LiAgCl4 (space group C2/c) / rev-vdW-DF2 / crystallographic density D_x 3.19 g cm⁻³ / E_hull (compound itself excluded from the hull) 8 meV atom⁻¹
TcZnSn4 (space group I4/mcm) / r2SCAN / crystallographic density D_x 8.30 g cm⁻³ / E_hull (compound itself excluded from the hull) -1 meV atom⁻¹ / cohesive energy 3.50 eV/atom / DOS at E_F 0.21 per eV per atom
UZrIr6 (space group P4/mmm) / r2SCAN / crystallographic density D_x 19.39 g cm⁻³ / E_hull (compound itself excluded from the hull) -29 meV atom⁻¹ / cohesive energy 7.52 eV/atom / DOS at E_F 0.43 per eV per atom
NiIrP (space group Pnma) / r2SCAN / crystallographic density D_x 12.20 g cm⁻³ / E_hull (compound itself excluded from the hull) 115 meV atom⁻¹ / DOS at E_F 0.31 per eV per atom
GdCdSn (space group P-62m) / r2SCAN / crystallographic density D_x 8.32 g cm⁻³ / E_hull (compound itself excluded from the hull) 37 meV atom⁻¹ / cohesive energy 3.32 eV/atom / DOS at E_F 0.32 per eV per atom
CaZr4N5 (space group I4/m) / r2SCAN / crystallographic density D_x 6.39 g cm⁻³ / E_hull (compound itself excluded from the hull) 25 meV atom⁻¹ / cohesive energy 6.74 eV/atom / DOS at E_F 0.25 per eV per atom
ordered Sr0.2Ca0.8O (space group I4/m) / r2SCAN / crystallographic density D_x 3.77 g cm⁻³ / E_hull (compound itself excluded from the hull) 24 meV atom⁻¹ / cohesive energy 5.58 eV/atom
Sr2W2N5 (space group Ima2) / r2SCAN / crystallographic density D_x 7.75 g cm⁻³ / E_hull (compound itself excluded from the hull) 49 meV atom⁻¹ / cohesive energy 5.75 eV/atom / DOS at E_F 0.33 per eV per atom